Computed values

Calculations on NaTlO in Pmmn with B3LYP yield a calculated energy gap of 1.5 eV.

With PBEsol, we obtain for La$_{2}$RhIn$_{4}$Ge$_{2}$ in I4/mmm (on the lattice of La2RhAl4Ge2) a calculated energy gap of 0.0 eV.